## substitutional gallium (Ga_Si) near the interface in an amorphous SiO2-on-InGaZnO4 stack, both layers amorphous, at a depth of 0.1 Å in amorphous SiO2 from interface 1, 4-fold coordinated by O
r2SCAN results
remark: one site in one model; shallow levels aren't counted
equilibrium charge state for EF = E_VBM of a-InGaZnO4: 0.00 e
q at EF = E_CBM of amorphous InGaZnO4: -1 e

## H diffusion in Mo (bulk)
r2SCAN+rVV10 results
remark: the same calculation in r2SCAN missed its lab check
Arrhenius activation energy for diffusion, including any point-defect formation term: 0.17 eV

## MgZnO2, Pmc2₁ phase, with 6.25% of Mg replaced by Nb (1.3 × 10^21 cm^-3), atomically ordered alloy, neutral dopants on a regular lattice, r2SCAN cell of the dopant-free crystal, SOC off
LAK on r2SCAN geometries results
remark: not checked against measurements; one dopant per cell can't show mixed charge states
number of conduction electrons per impurity atom: 1

## C in Fd-3m, interstitial C next to interstitial H, net spin 1 μB at charge 0 and 0 μB at charge -1
DD-r2SCAN results
(0/-1) level relative to the valence band maximum: 4.48 eV
(0/-1) level's depth below the conduction band minimum: 1.10 eV

## rutile stannic oxide, (Zn_Sn–Sb_Sn) defect complex, charge 0, spin 1/2, about Cs symmetry, nucleus: O with 2 Sn at 2.13 to 2.16 Å and 1 Zn at 2.27 Å, with the most spin
HSE06 results
¹⁷O Fermi contact term: -51.2 MHz
electron–nuclear dipolar coupling constant T for ¹⁷O (A∥ = A_iso + 2T): -133 MHz
¹⁷O quadrupolar coupling constant CQ: -14.0 MHz
nuclear quadrupole coupling asymmetry η: 0.38
spin density integrated over the atom's Voronoi cell: 0.919 electrons
atomic s spin population ρs (PAW sphere): 0.013 electrons

## beta-Si3N4 (0001) (clean surface), N atom (bonded to 2 C and Hf, and to Si of the surface; one of 3 alike) of intact adsorbed Hf(NEtMe)4, at a coverage of 0.67/nm²
HSE06 ΔSCF on r2SCAN+rVV10 geometries results
remark: not checked against measurements; the surface is metastable, as it has a lower form; partly dissociated, with a bond stretched by over 18%
N 1s CLS (reference: N bound to 2 C and 1 Hf in gas-phase TEMAHf): 1.79 eV

## a Zn vacancy with added H near the interface of amorphous Al2O3 on ZnO(11-20), 2.3 Å into the ZnO from interface 1
TASK results
remark: one site in one model; shallow levels aren't counted
preferred charge state in the p-type limit (Fermi level at the ZnO VBM): 0.00 e
stable charge state at the CBM of ZnO: -1 e

## a-InZnO (In:Zn = 1:5), O atom (bonded to 4 Zn; 3.78 Å from the defect) at an O vacancy holding one H (charge -1; as H on metal; the missing O was bonded to 1 In and 3 Zn; nearest metals Zn at 1.8 Å, Zn at 2.0 Å, Zn at 2.2 Å, In at 2.7 Å and Zn at 3.0 Å)
r2SCAN results
remark: such values missed their lab check; a learned potential made the glass; it may ionize in a larger cell; metals trap two of the electrons, and in HSE06 such forms are almost never as stable as charge +1; includes a lasting rearrangement of the glass
oxygen-17 quadrupolar coupling C_Q: 3.19 MHz
asymmetry parameter of the nuclear quadrupole interaction: 0.53

## stibnite Sb2S3 in Pnma, Mg on Sb's site, on the 4c site with 6 S neighbours at a mean 2.84 Å
r2SCAN+rVV10 with HSE06 band edges results
remark: this method missed its lab check
highest stable defect charge state: 1 e
lowest thermodynamically stable charge state: -1 e

## single Y adatom on the bare anatase TiO2(101) surface
PBEsol results
remark: the same calculation in r2SCAN+rVV10 missed its lab check on barriers; the adatom is metastable, as it's lower once it enters or rearranges the surface; it may sink or react before it hops; the saddle lies beneath the surface
adatom migration barrier for hopping in the second most favourable direction: 2.744 eV

## post-reactive complex for WH(CH3)5 + AlH3 → WH2(CH3)4 + AlH2(CH3) (ligand exchange, gas phase), singlet spin state
ωB97X-D3(BJ) results
Mayer bond order of the additional H–Al bond between the two reactants: 0.36
Σq_Hirshfeld (atoms of reactant 1): -0.13 e

## a-Si:H (10% H, H12Si108 cell), reaction Si-H + NH3 → Si-NH2 + H2 of one molecule with one Si-H bond, at one representative 1.5 Å bond, attacked Si with bond lengths Si–H 1.50 Å and Si–Si 2.30, 2.32 and 2.32 Å, leaving H bonded to 1 Si
r2SCAN on r2SCAN+rVV10 geometries results
remark: the same calculation in r2SCAN+rVV10 missed its lab check on reaction energies; a learned potential made the glass; some cells of the glass have a lower form
reaction energy (relative to the gas-phase molecule and pristine glass, by-product in the gas phase, negative if exothermic): -0.13 eV